DFT-r2SCAN gives interstitial O atom in the vicinity of the a-HfO2/a-SiO2 interface (host a-HfO2, depth from interface 2: 3.4 Å, bonded neighbors: 2 O at q = +2, 4 Hf at q = -2) (remark: one site in one model; a metastable level in HSE06; the glass itself may hold the carrier; includes a wider rearrangement of the stack; the defect moves or rebonds away from this site; the same calculation in HSE06 missed its lab check) a -1/-2 CTL referenced to the VBM of amorphous HfO2 of 0.93 eV.
DFT-HSE06 predicts that oxygen vacancy near the a-HfO2/a-Al2O3 interface (5.0 Å into the a-Al2O3 from interface 1) (remark: one site in one model; a metastable level; includes a wider rearrangement of the stack; a lower state of another sort isn't counted; an unsure charge correction; a lower structure may be missing; this method missed its lab check) has a +2/+1 CTL referenced to the VBM of amorphous HfO2 of 3.84 eV.